Simulation summary

According to phonons alone in r²SCAN, at 300 K, PtZn₄ (I4/m) has a mean free path of electrons at 300 K in r2SCAN of 12.3 nm.
According to HSE, TlBaAlTa₂Si₂O₁₂ (P2₁2₁2₁) has a calculated band gap of 5.43 eV.